DFT results

Ga₃Ba₂Si (#38)
functional: hybrid DFT (HSE06)
calculated band gap: 0.00 eV

NbAgNi4 (F-43m)
functional: optB88-vdW
energy of formation: -0.16 eV per atom

Zr2Zn3Ge (Pmm2)
functional: SG4
energy of formation: -0.46 eV per atom

Pb₃Cd₂S₂Te₃ (#160), on the lattice of Cd2Hg3S2Te3
functional: PET-OMAD-S+D3(BJ) (machine-learned potential)
remark: without LO-TO splitting
top optical phonon: 276 cm⁻¹